The initial uptake of tetraisopropoxohafnium with no inhibitor on adsorbate-free TiN(100) paired with non-crystalline SiO₂ bearing 4.1 OH per square nanometre (precursor supplied at 10 Pa) was studied in transition-state theory on r2SCAN+rVV10 (no better than guessing on published processes) (remark: this method missed its lab check on sticking probabilities; first steps on ideal surfaces, not a film's selectivity; one patch of a glass that a learned potential made; the slab has a lower form; this approach missed its lab check on selectivity; uptake on TiN(100) may be too high), where its log10 of the uptake rate on TiN(100) over that on SiO2 (150 °C) equals 0.0, its log10 of the uptake rate on TiN(100) over that on SiO2 (250 °C) equals 0.0 and its log10 of the uptake rate on TiN(100) over that on SiO2 (350 °C) equals 0.0.